First-principles data

PBEsol predicts that In8Bi3P5 [I-4m2] has a bulk modulus K of 51 GPa.